DFT results

Crystal	Space group	System	Method	Remark	⁹¹Zr isotropic hyperfine coupling constant [MHz]
HfZrO4	Pc	Si on Hf's site, polar orthorhombic phase, Hf and Zr in alternate (001) planes, charge +1, spin 1/2, about C1 symmetry, nucleus: Zr with 7 O at 2.03 to 2.27 Å, 3.73 Å from the atom with the most spin	DFT-HSE06	the isotropic part is numerically unsure by about 3 MHz; the isotropic part lacks core polarization	2.27
monoclinic ZrO2	P21/c	interstitial O next to interstitial O, charge +1, spin 1/2, about C1 symmetry, nucleus: Zr with 8 O at 2.05 to 2.83 Å, 2.83 Å from the atom with the most spin	PBEsol on HSE06 geometries	the isotropic part is numerically unsure by about 3 MHz; the isotropic part lacks core polarization	-5.00